Simulation summary

C₉H₁₄ClNO₄S₂ (P1̄, triclinic) / r²SCAN+rVV10 / E_f -0.36 eV atom⁻¹
AuAs2 (Pa-3) / DFT (r2SCAN) / E_f 0.00 eV atom⁻¹